Relaxed structures from a DFT study of F on O's site next to N on O's site in GeO2 (P42/mnm)

They can include metastable forms, forms that only their symmetry keeps from distorting, and reference structures, such as a clean host or a free molecule. Many lattices were held, and may come from another functional. Learned potentials proposed many of the starting structures, and made any amorphous part.

A supercell with the defect (1 F, 28 Ge, 1 N and 54 O atoms), relaxed in r2SCAN:
84
Lattice="-4.4116 0 8.6103 -8.8233 -4.4116 0 4.4116 -8.8233 -2.8701" pbc="T T T"
Ge 4.302 -8.707 -2.82
O -5.292 -12.338 -1.37
Ge -2.183 -11.039 -1.434
O -3.544 -9.706 -1.434
O 0.858 -9.684 -1.437
O -0.858 -7.97 -1.438
Ge 2.177 -6.591 -1.422
O 0.842 -5.261 -1.426
O -5.771 -10.156 0.01
O -1.344 -10.177 0.002
Ge -4.383 -8.853 0.014
Ge 0.006 -8.826 -0.013
O -7.467 -7.472 -0.018
O -3.07 -7.474 -0.011
O 1.343 -7.466 0.01
O -5.774 -5.758 -0.018
O -1.373 -5.741 -0.014
Ge -4.412 -4.398 -0.005
Ge -0.017 -4.407 -0.002
O -3.058 -3.062 -0.003
O -1.334 -1.368 0.015
O -5.253 -12.376 1.443
Ge -6.612 -11.024 1.44
O -3.548 -9.693 1.443
O -5.267 -7.964 1.422
O -0.887 -7.93 1.374
Ge -6.634 -6.605 1.425
Ge -2.236 -6.589 1.422
O -3.572 -5.264 1.424
O 0.846 -5.267 1.432
O -8.003 -5.246 1.409
O -5.251 -3.556 1.441
O -0.851 -3.542 1.433
Ge -2.206 -2.209 1.439
Ge -0.11 -8.708 2.821
O -3.081 -7.46 2.844
O -1.376 -5.731 2.845
O -7.436 -11.91 2.859
O -5.761 -10.162 2.872
O -1.328 -10.196 2.857
Ge -4.412 -8.809 2.864
O -7.48 -7.472 2.859
O -5.779 -5.753 2.859
Ge -8.817 -4.416 2.889
Ge -4.401 -4.427 2.88
Ge -0.016 -4.412 2.865
O -7.457 -3.077 2.876
O -3.06 -3.059 2.88
O -1.364 -1.339 2.884
Ge -6.617 -11.033 4.304
O -7.973 -9.698 4.292
O -3.55 -9.669 4.301
O -9.671 -7.963 4.312
O -5.266 -7.961 4.299
N -0.828 -7.978 4.305
Ge -2.149 -6.676 4.304
Ge -6.618 -6.627 4.299
O -7.972 -5.282 4.313
O -3.55 -5.286 4.307
O -5.255 -3.563 4.305
Ge -6.604 -2.223 4.308
Ge -2.219 -2.193 4.316
O -3.584 -0.831 4.335
O -5.757 -10.167 5.735
Ge -8.806 -8.859 5.726
Ge -4.406 -8.814 5.736
O -7.468 -7.493 5.734
O -5.771 -5.763 5.736
Ge -8.816 -4.406 5.746
Ge -4.41 -4.426 5.734
O -7.465 -3.068 5.746
O -7.432 -11.914 5.752
O -3.08 -7.461 5.764
O -10.182 -5.761 5.759
O -1.368 -5.736 5.764
O -3.049 -3.066 5.757
O -9.629 -8.001 7.177
Ge -10.92 -6.726 7.175
Ge -6.62 -6.625 7.168
O -7.98 -5.279 7.173
O -9.671 -3.548 7.174
O -5.263 -3.548 7.168
Ge -6.61 -2.19 7.176
F -3.496 -0.927 7.175

A supercell with the defect (1 F, 28 Ge, 1 N and 54 O atoms), relaxed in HSE06:
84
Lattice="-4.4116 0 8.6103 -8.8233 -4.4116 0 4.4116 -8.8233 -2.8701" pbc="T T T"
Ge 4.299 -8.706 -2.816
O -5.29 -12.34 -1.369
Ge -2.183 -11.038 -1.434
O -3.547 -9.701 -1.433
O 0.853 -9.681 -1.436
O -0.854 -7.97 -1.439
Ge 2.176 -6.589 -1.423
O 0.839 -5.26 -1.427
O -5.774 -10.157 0.01
O -1.347 -10.177 0.001
Ge -4.382 -8.851 0.015
Ge 0.005 -8.824 -0.014
O -7.461 -7.472 -0.018
O -3.067 -7.471 -0.011
O 1.346 -7.463 0.01
O -5.775 -5.762 -0.017
O -1.377 -5.743 -0.014
Ge -4.412 -4.397 -0.005
Ge -0.018 -4.406 -0.001
O -3.056 -3.061 -0.002
O -1.342 -1.369 0.016
O -5.25 -12.377 1.443
Ge -6.611 -11.022 1.44
O -3.552 -9.691 1.442
O -5.262 -7.966 1.423
O -0.885 -7.93 1.373
Ge -6.634 -6.605 1.424
Ge -2.238 -6.587 1.422
O -3.575 -5.262 1.425
O 0.842 -5.263 1.431
O -8.008 -5.243 1.409
O -5.248 -3.557 1.441
O -0.849 -3.544 1.433
Ge -2.206 -2.209 1.44
Ge -0.112 -8.706 2.816
O -3.076 -7.46 2.844
O -1.377 -5.735 2.845
O -7.436 -11.903 2.857
O -5.764 -10.164 2.872
O -1.336 -10.197 2.856
Ge -4.411 -8.809 2.865
O -7.477 -7.468 2.858
O -5.783 -5.755 2.858
Ge -8.817 -4.415 2.89
Ge -4.401 -4.426 2.881
Ge -0.016 -4.413 2.864
O -7.454 -3.073 2.876
O -3.057 -3.056 2.881
O -1.367 -1.34 2.885
Ge -6.618 -11.033 4.304
O -7.975 -9.695 4.292
O -3.554 -9.668 4.302
O -9.667 -7.966 4.311
O -5.262 -7.961 4.299
N -0.824 -7.984 4.305
Ge -2.144 -6.681 4.304
Ge -6.618 -6.626 4.298
O -7.975 -5.278 4.312
O -3.555 -5.283 4.307
O -5.252 -3.564 4.306
Ge -6.605 -2.222 4.307
Ge -2.218 -2.193 4.317
O -3.59 -0.827 4.335
O -5.76 -10.168 5.734
Ge -8.805 -8.859 5.726
Ge -4.407 -8.814 5.735
O -7.465 -7.489 5.734
O -5.774 -5.764 5.736
Ge -8.816 -4.405 5.746
Ge -4.41 -4.426 5.733
O -7.463 -3.066 5.746
O -7.432 -11.907 5.753
O -3.075 -7.461 5.764
O -10.183 -5.766 5.758
O -1.367 -5.741 5.764
O -3.043 -3.065 5.757
O -9.627 -8.002 7.177
Ge -10.916 -6.729 7.175
Ge -6.62 -6.623 7.167
O -7.984 -5.275 7.173
O -9.67 -3.55 7.174
O -5.259 -3.55 7.168
Ge -6.611 -2.191 7.176
F -3.496 -0.928 7.175

A supercell with the defect (1 F, 28 Ge, 1 N and 54 O atoms), relaxed in PBEsol:
84
Lattice="-4.4116 0 8.6103 -8.8233 -4.4116 0 4.4116 -8.8233 -2.8701" pbc="T T T"
Ge 4.301 -8.706 -2.821
O -5.286 -12.333 -1.369
Ge -2.182 -11.039 -1.434
O -3.548 -9.71 -1.434
O 0.853 -9.688 -1.437
O -0.852 -7.965 -1.438
Ge 2.177 -6.59 -1.423
O 0.837 -5.265 -1.426
O -5.776 -10.15 0.01
O -1.348 -10.171 0.002
Ge -4.381 -8.852 0.015
Ge 0.007 -8.825 -0.013
O -7.464 -7.475 -0.019
O -3.065 -7.478 -0.01
O 1.348 -7.469 0.01
O -5.78 -5.752 -0.019
O -1.379 -5.736 -0.013
Ge -4.412 -4.398 -0.005
Ge -0.017 -4.407 -0.001
O -3.053 -3.067 -0.003
O -1.338 -1.365 0.015
O -5.246 -12.371 1.442
Ge -6.61 -11.023 1.439
O -3.552 -9.698 1.444
O -5.262 -7.959 1.421
O -0.882 -7.924 1.373
Ge -6.634 -6.605 1.424
Ge -2.237 -6.589 1.422
O -8.009 -5.25 1.408
O -3.578 -5.269 1.424
O 0.842 -5.271 1.432
O -5.245 -3.551 1.442
O -0.845 -3.537 1.433
Ge -2.205 -2.209 1.44
Ge -0.11 -8.706 2.821
O -3.077 -7.463 2.845
O -1.383 -5.725 2.846
O -7.43 -11.915 2.858
O -5.766 -10.158 2.873
O -1.332 -10.192 2.858
Ge -4.412 -8.809 2.865
O -7.475 -7.475 2.859
O -5.785 -5.748 2.859
Ge -8.815 -4.416 2.888
Ge -4.399 -4.427 2.88
Ge -0.016 -4.412 2.865
O -7.451 -3.081 2.875
O -3.055 -3.062 2.881
O -1.369 -1.333 2.884
Ge -6.618 -11.034 4.304
O -7.978 -9.702 4.291
O -3.554 -9.672 4.301
O -9.665 -7.957 4.313
O -5.26 -7.955 4.3
N -0.823 -7.971 4.305
Ge -2.148 -6.676 4.304
Ge -6.618 -6.626 4.298
O -7.978 -5.287 4.313
O -3.554 -5.291 4.308
O -5.248 -3.558 4.305
Ge -6.604 -2.223 4.308
Ge -2.219 -2.192 4.317
O -3.59 -0.834 4.336
O -5.762 -10.162 5.734
Ge -8.804 -8.859 5.726
Ge -4.407 -8.815 5.736
O -7.462 -7.496 5.734
O -5.776 -5.758 5.736
Ge -8.816 -4.405 5.745
Ge -4.41 -4.426 5.734
O -7.459 -3.073 5.746
O -7.427 -11.919 5.751
O -3.075 -7.464 5.764
O -10.188 -5.755 5.76
O -1.372 -5.732 5.763
O -3.045 -3.068 5.758
O -9.621 -7.997 7.177
Ge -10.917 -6.727 7.176
Ge -6.62 -6.624 7.168
O -7.986 -5.284 7.173
O -9.665 -3.542 7.174
O -5.258 -3.544 7.168
Ge -6.61 -2.191 7.176
F -3.507 -0.928 7.175

A supercell with the defect (1 F, 28 Ge, 1 N and 54 O atoms), relaxed in RPBE:
84
Lattice="-4.4116 0 8.6103 -8.8233 -4.4116 0 4.4116 -8.8233 -2.8701" pbc="T T T"
Ge 4.299 -8.703 -2.823
O -5.285 -12.327 -1.368
Ge -2.182 -11.04 -1.434
O -3.549 -9.717 -1.434
O 0.854 -9.693 -1.438
O -0.852 -7.962 -1.437
Ge 2.177 -6.59 -1.423
O 0.837 -5.27 -1.426
O -1.348 -10.166 0.002
O -5.776 -10.145 0.01
Ge -4.38 -8.853 0.016
Ge 0.009 -8.827 -0.012
O -7.465 -7.479 -0.019
O -3.065 -7.483 -0.01
O 1.348 -7.474 0.01
O -5.782 -5.744 -0.019
O -1.379 -5.731 -0.013
Ge -4.412 -4.398 -0.006
Ge -0.017 -4.406 0
O -3.051 -3.071 -0.003
O -1.334 -1.361 0.014
O -5.245 -12.365 1.441
Ge -6.61 -11.024 1.44
O -3.551 -9.703 1.445
O -5.263 -7.954 1.421
O -0.881 -7.918 1.373
Ge -6.635 -6.603 1.424
Ge -2.237 -6.589 1.422
O -8.008 -5.256 1.407
O -3.579 -5.274 1.423
O 0.841 -5.277 1.433
O -5.244 -3.546 1.442
O -0.844 -3.531 1.434
Ge -2.204 -2.208 1.44
Ge -0.112 -8.703 2.824
O -3.078 -7.467 2.844
O -1.385 -5.719 2.846
O -7.427 -11.925 2.859
O -5.766 -10.153 2.873
O -1.328 -10.189 2.859
Ge -4.413 -8.809 2.865
O -7.475 -7.48 2.859
O -5.785 -5.742 2.86
Ge -8.813 -4.418 2.887
Ge -4.398 -4.428 2.88
Ge -0.016 -4.412 2.866
O -7.45 -3.087 2.875
O -3.055 -3.067 2.881
O -1.369 -1.327 2.884
Ge -6.618 -11.035 4.304
O -7.979 -9.709 4.291
O -3.552 -9.676 4.301
O -9.665 -7.951 4.313
O -5.261 -7.951 4.3
N -0.824 -7.964 4.305
Ge -2.149 -6.675 4.304
Ge -6.618 -6.627 4.298
O -7.978 -5.293 4.314
O -3.553 -5.297 4.308
O -5.247 -3.554 4.305
Ge -6.602 -2.223 4.308
Ge -2.22 -2.191 4.317
O -3.589 -0.839 4.337
O -5.762 -10.158 5.734
Ge -8.804 -8.859 5.726
Ge -4.407 -8.815 5.736
O -7.461 -7.502 5.734
O -5.776 -5.753 5.736
Ge -8.815 -4.405 5.745
Ge -4.409 -4.425 5.735
O -7.458 -3.078 5.746
O -7.424 -11.929 5.75
O -3.076 -7.468 5.764
O -10.19 -5.748 5.76
O -1.374 -5.726 5.763
O -3.046 -3.072 5.758
O -9.619 -7.992 7.178
Ge -10.917 -6.726 7.176
Ge -6.619 -6.625 7.168
O -7.986 -5.29 7.173
O -9.662 -3.535 7.173
O -5.258 -3.54 7.168
Ge -6.609 -2.19 7.176
F -3.511 -0.931 7.175
